Calculations on ordered Mg₀.₂₅Cd₀.₅Zn₀.₂₅S [R3m, #160] with r2SCAN+SOC (remark: doubtful: it includes the strain energy of another functional's geometry) yield a formation enthalpy of -1.06 eV atom⁻¹.

Calculations on the iron nitride Fe₃N₂ [Pnma, #62] with HISS yield a calculated E_gap of 0.00 eV.

With vdW-DF2, we obtain for substitutional silicon on the aluminum site in intermetallic TaRuCoAl [F-43m, #216] (1 in every 8 substituted) (remark: doubtful: it includes the strain energy of another functional's geometry) a ΔE_sub of 1.27 eV.

Calculations on intermetallic SrMg₂InSn [I4mm, #107] with PET-MAD-S 1.6 (machine-learned potential) yield a C44 of 29.15 GPa, a ν_VRH of 0.217, a longitudinal acoustic velocity (polycrystalline average) of 4.082 km/s, an isotropic aggregate V_S of 2.454 km/s and a Debye characteristic temperature from elastic data of 266.2 K.

With BEEF-vdW, we obtain for substitutional arsenic on the sulfur site (site 1 of 2) in GaSH [P1, #1] (1 in every 8 substituted) a net spin magnetic moment per cell of 0.997 Bohr magnetons and a maximum local spin moment of 0.207 Bohr magnetons.

With MACE-MPA-0 (machine-learned potential), we obtain for intermetallic NiPd₃Cu₂Sn₂ [Pmmm, #47] a bulk modulus B_0 of 128 GPa.

With DFT-r2SCAN, we obtain for intermetallic TiCo₈ [C2/m, #12] (remark: doubtful) a calculated E_gap of 0.00 eV.

Calculations on ordered Cd₀.₅Zn₀.₅Te [P3m1, #156] with Stillinger-Weber (force field) yield a V/N of 31.0 Å³/atom.